First-principles data

H interstitial in amorphous In-Ga-Sn-O (In:Ga:Sn = 4:1:1), mean value over the sites
functional: HISS
remark: a learned potential made the glass; not checked against measurements
energy below the CB edge at which the +1 and -1 charge states have equal formation energies (only the hydride counted for -1): -1.01 eV

H at an interstitial site in amorphous In-Sn oxide (In:Sn = 1:1 at. ratio), mean value over the sites
functional: r2SCAN
remark: a learned potential made the glass; not checked against measurements; the RPA puts such levels lower in energy; some of its traps are shallow in r2SCAN, and may ionise in a larger cell
(+1/-1) thermodynamic transition level below the conduction band edge: -1.10 eV
energy separation E$_C$ − E$_T$ for the +1/-1 transition, each charge state having made any downhill hop: -1.12 eV

O at an interstitial site in amorphous In-Ga oxide (In:Ga = 1:5 at. ratio), where at net charge 0 the defect is a peroxide dumbbell, its two O ends bound to Ga at 1.97/2.01 Å and 1.92/2.02 Å respectively
functional: HSE06 (relaxed in HSE06)
remark: a learned potential made the glass; not checked against measurements, and a related check on crystals missed; one site in one model; a lower form of another sort isn't counted
(0/-1) thermodynamic transition level below the conduction band edge: 0.71 eV

H interstitial in amorphous In-Sn-Zn-O (In:Sn:Zn = 3:1:2), mean value over the sites
functional: HSE06 (relaxed in HSE06)
remark: a learned potential made the glass; not checked against measurements; the RPA puts such levels lower in energy
energy below the CB edge at which the +1 and -1 charge states have equal formation energies (only the hydride counted for -1): -1.19 eV

H at an interstitial site in amorphous In-Ge oxide (In:Ge = 5:1 at. ratio), 155-atom supercell, sample 1
functional: HSE06
remark: a learned potential made the glass; not checked against measurements; the RPA puts such levels lower in energy; the trap may ionise in a larger cell
CTL (+1/-1) depth from the CBM, most stable site at each charge: -0.74 eV

O-vacancy defect in an a-In-Zn-O film composition of In:Zn = 2:1 (atomic), mean value over the sites
functional: HSE06 (relaxed in HSE06)
remark: a learned potential made the glass; not checked against measurements; the RPA puts such levels lower in energy; some of its traps are shallow in r2SCAN, and may ionise in a larger cell; leaves out sites that trap nothing; at some sites another trap is over 1 eV lower
energy separation E$_C$ − E$_T$ for the +2/0 transition, each charge state having made any downhill hop: -0.66 eV

interstitial H in amorphous In-Sn oxide (In:Sn = 9:1), 153-atom sample no. 3
functional: r2SCAN
remark: a learned potential made the glass; not checked against measurements; the RPA puts such levels lower in energy
position of the (+1/-1) defect level below the bottom of the conduction band (energetically most favourable site for each charge, hydride centres only at -1): -1.47 eV
CTL (+1/-1) depth from the CBM, most stable site at each charge: -1.27 eV

substitutional CH$_2$ on the N site in a freestanding h-BN monolayer
functional: dielectric-dependent range-separated hybrid r²SCAN
remark: the same atoms are lower as another defect; the conduction band edge is a weakly bound state; such values missed their lab check
(+1/0) thermodynamic transition level below the conduction band edge: 3.94 eV
(0/-1) thermodynamic transition level below the conduction band edge: 3.83 eV

O at an interstitial site in low-density amorphous InGaZnO$_4$, ρ = 5.53 g cm⁻³, site whose relaxed q = 0 state is a peroxy group, bonds in Å: first O to Ga 1.94 and In 2.19, second O to Ga 2.02 and In 2.14
functional: HSE06 (relaxed in HSE06)
remark: a learned potential made the glass; not checked against measurements, and a related check on crystals missed; the RPA puts such levels lower in energy; one site in one model
(0/-2) thermodynamic transition level below the conduction band edge: 1.14 eV

H interstitial defect in a-In-Ga-Sn-Zn-O (In:Ga:Sn:Zn = 2:1:1:2 at.), 145-atom supercell, sample 1
functional: HISS
remark: a learned potential made the glass; not checked against measurements
position of the (+1/-1) defect level below the bottom of the conduction band (energetically most favourable site for each charge, hydride centres only at -1): -0.87 eV
CTL (+1/-1) depth from the CBM, most stable site at each charge: -0.54 eV

N_O in amorphous Ga-Zn oxide (Ga:Zn = 5:1), O site, first coordination shell in the undefected structure: 2 Ga (1.81, 1.92 Å) + 1 Zn (2.02 Å)
functional: r2SCAN
remark: a learned potential made the glass; not checked against measurements, and a related check on crystals missed; the RPA puts such levels lower in energy; one site in one model
(+1/-1) thermodynamic transition level below the conduction band edge: 1.24 eV

intact O$_2$ molecule in the interstitial space of amorphous In–Ga–Zn oxide (In/Ga/Zn = 1/4/1), mean over sites beside voids
functional: HISS
remark: a learned potential made the glass; not checked against measurements, and a related check on crystals missed
(0/-2) thermodynamic transition level below the conduction band edge: 1.19 eV
(0/-1) thermodynamic transition level below the conduction band edge: 1.31 eV
(-1/-2) thermodynamic transition level below the conduction band edge: 1.08 eV

rhombohedral molybdenum disulphide, point defect Ru$_{\mathrm{i}}$
functional: HSE06
remark: a lower state may be missing; less sure for a partly filled d or f shell; a charge may not be stable; this method missed its lab check
(-1/-2) thermodynamic transition level below the conduction band edge: 0.14 eV

rhombohedral lithium niobate [R3c], point defect B$_{\mathrm{Li}}$
functional: DD-RSH-CAM
remark: a less sure level
(+1/0) thermodynamic transition level below the conduction band edge: 0.18 eV

vacant O site in amorphous In$_2$O$_3$, 180-atom supercell, sample 6
functional: HISS
remark: a learned potential made the glass; not checked against measurements
CTL (+2/0) depth from the CBM, most stable site at each charge: -0.36 eV

O at an interstitial site in amorphous In-Zn oxide (In:Zn = 1:2 at. ratio), at a site where it rests at charge 0 as a peroxide ion, with O bonded to Zn at 1.97 Å, Zn at 2.08 Å, and O bonded to In at 2.13 Å, In at 2.23 Å, Zn at 2.42 Å
functional: r2SCAN
remark: a learned potential made the glass; not checked against measurements, and a related check on crystals missed; a single hole may be bound too weakly; one site in one model; includes a lasting rearrangement of the glass
(-1/-2) thermodynamic transition level below the conduction band edge: 0.60 eV
(-1/-2) thermodynamic transition level above the valence band edge: 0.36 eV

N on O's site in amorphous In-Ga-Zn oxide (In:Ga:Zn = 1:2:1), at an O site originally bonded to Ga at 1.82 Å, Ga at 1.87 Å, In at 2.08 Å
functional: HISS
remark: a learned potential made the glass; not checked against measurements, and a related check on crystals missed; a single hole may be bound too weakly; one site in one model; includes a lasting rearrangement of the glass
(+1/0) thermodynamic transition level below the conduction band edge: 1.82 eV
(+1/0) thermodynamic transition level above the valence band edge: 1.87 eV

a-InGaZnO (In:Ga:Zn = 1:1:2) with one O atom replaced by Cl, former O site (originally 3 × Zn at 1.93/2.01/2.11 Å, 1 × In at 2.08 Å)
functional: r2SCAN
remark: a learned potential made the glass; not checked against measurements; one site in one model; one of its charges may have a lower form; in a larger cell the conduction band may take its electrons; the ion has left its site, so it's more like an interstitial near a neutral vacancy; includes a lasting rearrangement of the glass
(+1/-1) thermodynamic transition level below the conduction band edge: -0.62 eV

a-InGaZnO (In:Ga:Zn = 1:3:2) with one O atom replaced by F, mean value over the sites
functional: DD-PBE0
remark: a learned potential made the glass; not checked against measurements; some of its traps are shallow in r2SCAN, and may ionise in a larger cell
(+1/-1) thermodynamic transition level below the conduction band edge: 0.09 eV

O at an interstitial site in amorphous Ga-Zn oxide (Ga:Zn = 1:5 at. ratio), at a site where it relaxes in charge state 0 to a peroxide ion, with O–Zn bonds of 2.02, 2.03 and 2.10 Å on one O and 1.96 and 2.16 Å on the other
functional: r2SCAN
remark: a learned potential made the glass; not checked against measurements, and a related check on crystals missed; the RPA puts such levels lower in energy; one site in one model; a lower form exists; includes a lasting rearrangement of the glass
(0/-2) thermodynamic transition level below the conduction band edge: 0.93 eV

interstitial H in amorphous In-Ga oxide (In:Ga = 1:2), 180-atom sample no. 7
functional: DD-PBE0
remark: a learned potential made the glass; not checked against measurements
CTL (+1/-1) depth from the CBM, most stable site at each charge: -0.13 eV

an O vacancy in amorphous In-Ga oxide (In:Ga = 1:1), 180-atom sample no. 2
functional: DD-PBE0
remark: a learned potential made the glass; not checked against measurements
CTL (+2/0) depth from the CBM, most stable site at each charge: 0.17 eV

a-InGaZnO (In:Ga:Zn = 4:1:1) with one O atom replaced by N, averaged over 3 sites with 3 In around the substituted O
functional: HSE06
remark: a learned potential made the glass; not checked against measurements, and a related check on crystals missed; the RPA puts such levels lower in energy
(+1/-1) thermodynamic transition level below the conduction band edge: 0.37 eV

H at an interstitial site in amorphous In-Si oxide (In:Si = 5:1 at. ratio), sample average
functional: HSE06 (relaxed in HSE06)
remark: a learned potential made the glass; not checked against measurements; the RPA puts such levels lower in energy; some of its traps are shallow in r2SCAN, and may ionise in a larger cell
CTL (+1/-1) depth from the CBM, most stable site at each charge: -0.53 eV

H interstitial in amorphous In-Al-Zn-O (In:Al:Zn = 3:1:2), mean value over the sites
functional: HSE06 (relaxed in HSE06)
remark: a learned potential made the glass; not checked against measurements; the RPA puts such levels lower in energy
energy below the CB edge at which the +1 and -1 charge states have equal formation energies (only the hydride counted for -1): -0.87 eV

t-tellurium, point defect Ru$_{\mathrm{i}}$
functional: HSE06
remark: an unsure finite-size correction; a lower state may be missing; spin-orbit coupling matters here, and is left out; less sure for a partly filled d or f shell; a charge may not be stable; this method missed its lab check
(+2/+1) thermodynamic transition level below the conduction band edge: 0.43 eV
(+1/0) thermodynamic transition level below the conduction band edge: 0.25 eV
(0/-1) thermodynamic transition level below the conduction band edge: 0.12 eV

rutile GeO2 [P42/mnm], Si on O's site
functional: HSE06
remark: the host's gap may be too narrow
(+4/+2) thermodynamic transition level below the conduction band edge: 1.17 eV

O at an interstitial site in amorphous In-Zn oxide (In:Zn = 5:1 at. ratio), site whose relaxed q = 0 state is a peroxy group, bonds in Å: first O to Zn 1.95 and In 2.36, second O to Zn 2.12 and In 2.15
functional: HISS
remark: a learned potential made the glass; not checked against measurements, and a related check on crystals missed; one site in one model; includes a lasting rearrangement of the glass
(0/-2) thermodynamic transition level below the conduction band edge: 0.77 eV

a-InGaZnO (In:Ga:Zn = 4:2:3) with one O atom replaced by Cl, site: O, original bonds: O–In 2.05 Å, O–In 2.10 Å, O–In 2.11 Å
functional: HISS
remark: a learned potential made the glass; not checked against measurements; one site in one model; one of its charges may have a lower form; includes a lasting rearrangement of the glass
(+1/-1) thermodynamic transition level below the conduction band edge: -0.71 eV

N_O in amorphous Ga-Zn oxide (Ga:Zn = 2:1), O site, first coordination shell in the undefected structure: 2 Ga (1.82, 1.95 Å) + 1 Zn (1.98 Å)
functional: DD-PBE0
remark: a learned potential made the glass; not checked against measurements, and a related check on crystals missed; one site in one model
(+1/-1) thermodynamic transition level below the conduction band edge: 1.46 eV
(+1/-1) thermodynamic transition level above the valence band edge: 3.04 eV

interstitial O in amorphous In-Ga oxide (In:Ga = 3:1), at a site where it rests at charge 0 as a peroxide ion, with O bonded to In at 2.18 Å, In at 2.20 Å, In at 2.37 Å, and O bonded to Ga at 2.14 Å, In at 2.19 Å
functional: HSE06 (relaxed in HSE06)
remark: a learned potential made the glass; not checked against measurements, and a related check on crystals missed; one site in one model
(-1/-2) thermodynamic transition level below the conduction band edge: 1.32 eV
(0/-2) thermodynamic transition level above the valence band edge: 1.79 eV
(-1/-2) thermodynamic transition level above the valence band edge: 1.00 eV

O interstitial in amorphous In-Ga-Zn-O (In:Ga:Zn = 5:1:6), site adopting a peroxide structure at charge 0, where one O sits 1.97 and 1.99 Å from two Zn and the other 2.15 and 2.24 Å from two In
functional: DD-PBE0
remark: a learned potential made the glass; not checked against measurements, and a related check on crystals missed; a single hole may be bound too weakly; one site in one model; includes a lasting rearrangement of the glass; a lower form of another sort isn't counted
(-1/-2) thermodynamic transition level below the conduction band edge: 1.66 eV
(-1/-2) thermodynamic transition level above the valence band edge: 1.31 eV